At the r2SCAN+rVV10 level, an Al atom (in C4H10AlO4; bonded to O and C, and to 3 O of the surface) of the adsorbed product of the step O-AlMe(OiPr)* + O3 → O-AlMe(OCMe2-OOOH)* (earlier: AlMe2(OiPr) monomer binds at O-H and loses Me as CH4) on hydroxylated α-Al2O3(0001), with 15.3 bridging OH per nm² (coverage 0.73 per nm²) (remark: the product may have lower forms) shows an Al-O bond distance of 1.84 Å, an Al-C bond distance of 1.97 Å, a shortest adsorbate–surface Al–O distance of 1.77 Å, a longest Al–O bond length to the surface of 2.14 Å and a Δz above the uppermost heavy atom of the adsorbate-free surface of 1.3 Å.